Calculated properties

half-Heusler HfRhAs (space group F-43m) / GAM / hole conductivity effective mass (directional harmonic mean) 0.230 m_e / Voigt–Reuss–Hill shear modulus 52.10 GPa / E_VRH 138.5 GPa / c11 178.6 GPa / c12 113.1 GPa
La5Pb2O12 (space group C2/m) / DFT (PBEsol) / mean Pb–neighbor distance (6 nearest neighbors) 2.173 Å
Sr3InO(10-10) surface (space group P63/mmc), 12.6 Å thick / DFT (r2SCAN) / mean nearest-neighbour distance 2.744 Å / film thickness measured between the outermost atomic centers 10.44 Å / minimum nearest-neighbour distance 2.524 Å
IrIn(1 0 0) surface (space group C2/m), 17.4 Å thick / hybrid DFT (HSE06) (remark: doubtful: the cells may differ in a second way, such as a distortion that only some of them made, so their differences needn't come from the stated change) / E_vac − EF 4.50 eV
SrSiO3 (space group Pm-3m) / TM / calculated widest DOS gap near the Fermi level EF 3.120 eV / calculated electronic gap between occupied and empty levels 3.120 eV
SrTiPt2Al (space group I-4m2), mercury incorporated on the aluminum sublattice, substitution level 1/5 / DFT (LDA) / N(E) within ~0.4 eV of EF 0.922 states/eV per atom
Mg6RhAg2 (space group P-3m1), neutral O interstitial, 36-atom cell / PBEsol+DMFT / maximum dynamically screened moment of a d shell in the paramagnetic state 0.039 μ_B / maximum instantaneous local moment of a d shell 0.907 μ_B
MgC2 (magnesium dicarbide) (space group P42/mnm), tellurium incorporated on the magnesium sublattice, with 25% tellurium / DFT (r2SCAN) / a-axis length 4.100 Å / c 5.102 Å / relative change in volume per atom 12.69 %
MgHfPt14 (space group P4/mmm), neutral Hf-on-Pt antisite (site 1 of 5), 32-atom cell, from the pure elements / DFT (PBEsol) / formation enthalpy -4.04 eV
Pd5In2Ge (space group Pbam), (100) surface, 5.6 Å film / r2SCAN+SOC (remark: doubtful: it includes the strain energy of another functional's geometry) / surface energy per unit area 1.08 J m⁻²
BaSr2Fe2O6 (space group I4/mmm), (101) surface, 3.8 Å film / DFT (LDA) (remark: not the ground state; doubtful: it includes the strain energy of another functional's geometry) / surface energy per unit area 1.10 J m⁻²
Ir2CoAl4(0001) surface (space group R-3m), 19.9 Å thick / hybrid DFT (HSE06) / E_vac − EF 4.50 eV
PbCd2ZnSe4 (space group Cm) / N12 (remark: doubtful: the gap is so narrow that the bands may be inverted) / hole conductivity effective mass (directional harmonic mean) 0.491 m_e
TaSn3S8 (space group P-3m1) / r2SCAN+D3(BJ) / N(E) within ~0.4 eV of EF 0.175 states/eV per atom
LiScTiRuO6 (space group P21) / DFT (PBEsol) / magnetic moment 0.20 μB per atom
FeNiZn2(1 1 0) surface (space group P4/mmm), 5.5 Å thick / DFT (PBEsol) / magnetic moment 0.55 μB per atom
Fe2P2O7 (iron(II) pyrophosphate) (space group C2/m), (0 1 0) surface plane, 12.0 Å thick / DFT (PBEsol) / highest spin magnetic moment among all atomic sites 3.351 μ_B
InGaAl4N2P4 (space group Cm) / hybrid DFT (HSE06) / ρ 3.523 g/cm^3 / mean nearest-neighbour distance 2.080 Å / a-axis length 6.339 Å / b 11.00 Å / c 6.334 Å / lattice parameter β (conventional cell) 108.5 deg
Ca5Ir3O12 (space group P-62m), boron incorporated on the oxygen sublattice (5-fold site), substitution level 1/24 / DFT (PBEsol) / energy of substitution 6.40 eV
TiTaMo2 (space group Cmcm), (110) surface, 10.3 Å film / r2SCAN+SOC / E_vac − EF 4.09 eV
PtAuBi2 (space group R-3m) / PET-OMAD-S (machine-learned potential) (remark: doubtful: it relaxed to a cell whose proportions differ from the given one's by over 8%) / c44 30.82 GPa / Poisson's ratio νH in the Hill approximation 0.419 / polycrystalline P-wave velocity 2.560 km s⁻¹ / shear sound speed (polycrystalline) 0.956 km s⁻¹ / elastic-constant Debye temperature TD 112.2 K
InAl7PAs7 (space group Cm), neutral vacant aluminum site (site 1 of 5), supercell size: 32 atoms, reference: pure elements / DFT (PBEsol) / formation enthalpy 3.84 eV
LiMnPO5 (space group P-1), Ge substituting for P, 1 in 4 / DFT (r2SCAN) / energy of substitution 4.25 eV
Lu2Ni2In, (100) film, about 7 Å thick, with La for the outermost Lu / hybrid DFT (HSE06) / E_vac − EF 2.34 eV